Crystal & Symmetry & System & Functional & Maximum atomic moment m$_{max}$ within r²SCAN+U+V [Bohr magnetons] \\
\hline
CuMnF4 & P1 & element: Cu & r2SCAN+U+V (U and V by linear response) & 4.23 \\
spinel ZnCr2S4 & Fd-3m & element: Cr & r2SCAN+U+V (U and V by linear response) & 3.03 \\
NiMnF4 & P2/c & element: Ni & r2SCAN+U+V (U and V by linear response) & 4.26 \\